At the PBEsol level, CoMoF6 [R-3] (remark: not the ground state; doubtful) shows a N(E) within ~0.2 eV of EF of 1.361 states/eV per atom and a spin polarization ratio near the Fermi energy of 34.88 %.
At the PET-OMat-S (machine-learned potential) level, CsYTe2 [R3m] shows a Voigt–Reuss–Hill shear modulus of 14.62 GPa, a VRH-averaged elastic modulus E of 36.89 GPa, a C11 of 43.74 GPa, a C12 of 15.77 GPa, a C13 of 15.52 GPa and a C33 of 51.94 GPa.